Calculated properties

Crystal & Symmetry & Case & Theory & Result \\
\hline
alpha-Al2O3 & R-3c & Ag on Al's site, net spin 1 μB at charge -1 and 0 μB at charge -2 & HSE06 & mass-weighted structural difference ΔQ = (Σ m$_i$ ΔR_i²)^½ between charge states -1 and -2 3.95 amu^½ Å; maximum ionic displacement between the -1 and -2 charge states 0.35 angstrom \\
GaN & - & gallium vacancy neighboring a magnesium-on-gallium substitution, net spin 1 μB at charge +1 and 0 μB at charge 0 & HSE06 & mass-weighted structural difference ΔQ = (Σ m$_i$ ΔR_i²)^½ between charge states +1 and 0 1.86 amu^½ Å; maximum ionic displacement between the +1 and 0 charge states 0.14 angstrom \\